First-principles data

| formula | symmetry | case | theory | mean atomic volume [Å^3/atom] |
|---|---|---|---|---|
| Ti4MoWC4 | Pm | -1.5% biaxial strain in the (001) plane | r²SCAN | 11.4 |